HSE gives a Cr dopant on a Ga site (Cr_Ga) in alpha-gallium nitride (charge -1, spin 2, about C3v symmetry, nucleus: Cr with 4 N at 2.02 to 2.10 Å, part of the defect and with the most spin) (remark: transition-metal guests' couplings missed their lab check; the orbital term is left out, and may be large) a Fermi contact hyperfine coupling of ⁵³Cr of 22.1 MHz and a chromium-53 anisotropic hyperfine coupling T (A∥ = a_iso + 2T) of 6.67 MHz.
r²SCAN on HSE06 geometries predicts that Cr on Al's site in α-Al2O3 [R-3c] (charge -2, spin 5/2, about C3 symmetry, nucleus: Cr with 3 O at 2.01 Å, part of the defect and with the most spin) (remark: transition-metal guests' couplings missed their lab check; the orbital term is left out, and may be large; in a test radical the isotropic part was over 25% off the all-electron value) has a Fermi contact hyperfine coupling of ⁵³Cr of 8.33 MHz and a chromium-53 anisotropic hyperfine coupling T (A∥ = a_iso + 2T) of 1.21 MHz.
HSE gives the Zn-Cr pair (Zn_Si–Crᵢ) in diamond cubic silicon (charge 0, spin 2, about Cs symmetry, nucleus: Cr with 1 Zn at 2.45 Å and 9 Si at 2.54 to 2.84 Å, part of the defect and with the most spin) (remark: transition-metal guests' couplings missed their lab check; the orbital term is left out, and may be large) a Fermi contact hyperfine coupling of ⁵³Cr of 16.1 MHz and a chromium-53 anisotropic hyperfine coupling T (A∥ = a_iso + 2T) of -2.84 MHz.